First-principles data

When monoclinic Bi1 Hf2 O8 Y1 (P2, monoclinic) is calculated with DFT-r2SCAN, the calculated band gap E_g is 2.25 eV. We ran DFT-HSE06 on tetragonal MgTi2O4 and found that its calculated band gap E_g is 1.88 eV. When rhombohedral Cr3 Ta1 Ti1 V1 (R3m, rhombohedral) is calculated with DFT-r2SCAN, the calculated band gap E_g is 0.00 eV. When tetragonal Al2 Br8 Ge1 Hg4 Te5 (I-4, tetragonal) is calculated with r²SCAN+rVV10, the calculated band gap E_g is 0.58 eV. We ran DFT-r2SCAN on Ti5B6 (Cmmm) and found that its calculated band gap E_g is 0.00 eV. When chalcopyrite CaGeN2 is calculated with G0W0 with spin-orbit coupling, the calculated band gap E_g is 4.33 eV. When rhombohedral BaTiO3 is calculated with DFT-HSE06, the calculated band gap E_g is 3.96 eV. Experimentally, BaTiO3 (P4mm) has a band gap of 3.05 eV (approximate value). When MgBe2N2 (P-3m1) is calculated with vdW-DF-cx, the calculated band gap E_g is 4.09 eV. We ran DFT-HSE06 on monoclinic Cd1 Hg3 O16 Pb1 Sn3 Zn4 (P2, monoclinic) and found that its calculated band gap E_g is 1.21 eV. We ran DFT-HSE06 on orthorhombic Bi1 Ga1 Ge6 O16 (Pmmn, orthorhombic) and found that its calculated band gap E_g is 2.04 eV. We ran DFT-HSE06 on trigonal Al1 N11 Na4 O1 Si7 (P3_1, trigonal) and found that its calculated band gap E_g is 5.37 eV. We ran DFT-HSE06 on tetragonal Cd2 F4 Sb2 Sr3 (I4/mmm, tetragonal) and found that its calculated band gap E_g is 1.67 eV. When orthorhombic Be2 Ni2 Os1 Pa1 (Cmmm, orthorhombic) is calculated with DFT-r2SCAN, the calculated band gap E_g is 0.00 eV. When MoNiP (P-62m) is calculated with DFT-r2SCAN, the calculated band gap E_g is 0.00 eV. Experiment gives it a band gap of 0 eV (Fe2P type, a metal, no gap). When orthorhombic In1 N1 S1 Zn1 (Pca2_1, orthorhombic) is calculated with DFT-HSE06, the calculated band gap E_g is 1.73 eV. When tetragonal Bi1 Ni2 Sc5 (P4/mmm, tetragonal) is calculated with r²SCAN+rVV10, the calculated band gap E_g is 0.00 eV. We ran DFT-r2SCAN on trigonal Cs1 K2 Nb2 O8 Y1 (P-3, trigonal) and found that its calculated band gap E_g is 4.95 eV. We ran DFT-HSE06 on trigonal Ga1 In1 O6 Te1 (P321, trigonal) and found that its calculated band gap E_g is 3.14 eV.